Calculated properties

Q: What does r2SCAN give for a film of PdH on ZnO (0001)?
A: The interface energy is 0.62 J/m².

Q: What does r2SCAN give for Mo3Si on Si(110), with segregated B?
A: The interface energy is 1.22 J/m².

Task: estimate the r2SCAN result for a film of ZrGa on GaAs (001).
Answer: interface energy -0.10 J/m²

Q: What does r2SCAN give for Zr2Si on Si(110), with segregated Ag?
A: The interface energy is 0.81 J/m².

Task: estimate the r2SCAN result for a film of Pt₇Cu on AlSb (110).
Answer: interface energy -2.42 J/m²

Q: What does r2SCAN give for a film of V₂B₃ on CdS (0001)?
A: The interface energy is 1.67 J/m².

Task: estimate the r2SCAN result for a film of TiGa₃ on SiGe (001).
Answer: interface energy 1.09 J/m²

Task: estimate the r2SCAN result for a film of ZrPd₃ on c-BN (001).
Answer: interface energy 4.13 J/m²

Task: estimate the r2SCAN result for YPd3 on InAlP2(110).
Answer: interface energy -0.02 J/m²

Task: estimate the r2SCAN result for IrGe on Si(001).
Answer: interface energy -0.13 J/m²

Task: estimate the r2SCAN result for a film of Ca on AlAs (001).
Answer: interface energy -2.31 J/m²

Q: What does r2SCAN give for a film of NiGa on c-BN (110)?
A: The interface energy is 3.70 J/m².

Task: estimate the r2SCAN result for a film of Zr₃Au on SiGe (110).
Answer: interface energy -0.93 J/m²

Q: What does r2SCAN give for Pt3Ga on InAlAs2(001)?
A: The interface energy is -0.15 J/m².

Task: estimate the r2SCAN result for a film of Ag on InGaP₂ (110).
Answer: interface energy 0.76 J/m²

Q: What does r2SCAN give for Re2P on GaSb(110)?
A: The interface energy is 1.50 J/m².